crystal, symmetry, experiment, theory, result
Sr2GaOsO6, P4/mmm, -, DFT-r2SCAN, crystallographic density Dx 7.32 g/cm3; E_hull (compound itself excluded from the hull) 22 meV/atom; cohesive energy 5.43 eV per atom
beta-sodium ferrite, -, -, "PBEsol+DMFT at 600 K, paramagnetic", "maximum root-mean-square z component of the instantaneous local moment in DMFT 4.69 μ_B; largest dynamically screened local magnetic moment along a single axis in the paramagnetic phase (DMFT) 4.7 μ_B; Eg (DMFT, paramagnetic) 4.1 eV"
LiAsF6, Fm-3m, -, DFT-PBE, magnetic moment per atom 0.0 μ_B/atom
FeCH3PO3·H2O, Pc, -, r2SCAN+rVV10, mean atomic volume 10 Å³/atom
Mg2CdSb2, P-4m2, -, DFT-r2SCAN, enthalpy of formation -0.4 eV per atom
Ti2CuAg, Pmma, -, optB86b-vdW, enthalpy of formation 0.0 eV per atom
LiHSO4, P1, -, DFT-HSE06, calculated bandgap energy 7.8 eV
LiSi, I41/a, density 1.852 g/cm³, DFT-PBE, crystallographic density Dx 1.86 g/cm3; E_hull (compound itself excluded from the hull) -10 meV/atom; cohesive energy 3.29 eV per atom; electronic density of states at the Fermi level N(EF) 0.03 per eV per atom